{"formula": "gas-phase formation of Hf(SiH3)I3 and SiH3I from HfI4 and Si2H6 by silylation", "xc": "CCSD(T)//ωB97X-D3(BJ)", "remark": "not checked against measurements; its basis overbinds saddles with such heavy atoms, so the barrier is probably too low", "activation enthalpy at 298 K (from separated reactants, singlet path) [kJ/mol]": 135.3}
{"formula": "gas-phase reaction Hf(CH3)2Cp2 + Si(OH)(OSiH3)3 → Hf(OSi(OSiH3)3)(CH3)2Cp + CpH", "case": "second reactant: a molecular model of a lone silanol; surface modeled: silica", "xc": "ωB97M-V//ωB97X-D3(BJ)", "remark": "not checked against measurements; part of the path wasn't followed, so the barrier may be higher", "activation enthalpy at 298 K (from separated reactants, singlet path) [kJ/mol]": 53.3}
{"formula": "gas-phase abstraction Ru(CH2CHCHCH2)(PhEt) + OH → Ru(cyclo[C(CHCH3)CHCHCHCHCH])(CH2CHCHCH2) + H2O", "case": "PhEt: ethylbenzene", "xc": "r2SCAN-D4//ωB97X-D3(BJ)", "remark": "the same calculation in ωB97M-V missed its lab check on activation energies", "activation enthalpy at 298 K (from separated reactants, doublet path) [kJ/mol]": -89.9}
{"formula": "gas-phase abstraction Mo(PhEt)2 + OH → Mo(cyclo[C(CHCH3)CHCHCHCHCH])(PhEt) + H2O", "case": "PhEt: ethylbenzene", "xc": "PW6B95-D3(BJ)//ωB97X-D3(BJ)", "remark": "the same calculation in ωB97M-V missed its lab check on activation energies", "activation enthalpy at 298 K (from separated reactants, doublet path) [kJ/mol]": -81.3}
{"formula": "the gas-phase reaction SiH3OCH(CH3)2 → SiHOCH(CH3)2 + H2", "xc": "RPBE//PBE0-D3(BJ)", "remark": "the same calculation in ωB97M-V missed its lab check on main-group barriers", "activation enthalpy at 298 K (one step) [kJ/mol]": 231.0}
{"formula": "gas-phase reaction MoH2Cp2 + Si(OH)(NH2)3 → MoH(OSi(NH2)3)Cp2 + H2", "case": "second reactant: a molecular model of a silanol on nitride; surface modeled: silicon nitride", "xc": "ωB97M-V//ωB97X-D3(BJ)", "remark": "not checked against measurements", "activation enthalpy at 298 K (from separated reactants, singlet path) [kJ/mol]": 194.2}
{"formula": "the gas-phase abstraction Hf(N(CH3)2)4 + H → Hf(CH3NCH2)(N(CH3)2)3 + H2", "xc": "ωB97M-V//ωB97X-D3(BJ)", "remark": "this method missed its lab check on activation energies", "activation enthalpy at 298 K (from separated reactants, doublet path) [kJ/mol]": 10.3}
{"formula": "gas-phase reaction SiMeCl3 + HF → SiFCl3 + CH4", "xc": "ωB97M(2)//PBE0-D3(BJ)", "remark": "not checked against measurements; the barrier from the reactants' complex may be much higher", "activation enthalpy at 298 K (one step, from separated reactants) [kJ/mol]": 175.0}